Simulation summary

With DFT (PBEsol), we obtain for Ti solute at the Σ7(21-30)[0001] STGB in hcp Ru (solute coverage of one atom per 0.61 nm²) (remark: the same calculation in r2SCAN missed its lab check) a solute binding energy at the most stable site relative to a substitutional site in bulk Ru, negative if bound of -1.03 eV.